Calculated properties

r²SCAN predicts that PtZn11Zr (space group C2/m) has a density of states at the Fermi level with spin-orbit coupling of 0.28 per eV per atom and an E_coh with spin-orbit coupling of 2.32 eV atom⁻¹.